Simulation summary

According to PBEsol on r²SCAN+rVV10 geometries, Cd-substituted perovskite SrZrO3 (1 Cd on Sr sites per 8 formula units) (stress-free, space group Pm, pseudocubic axes a ≤ b ≤ c) (remark: not checked against measurements) has an a-axis Born effective charge averaged over the Zr atoms of 5.87 e, an average Born dynamical charge of Zr along b of 6.00 e, a mean zirconium Born dynamical charge along c of 5.90 e, an a-axis Born effective charge averaged over the O atoms of -2.77 e, an average Born dynamical charge of O along b of -2.86 e and a mean oxygen Born dynamical charge along c of -2.79 e.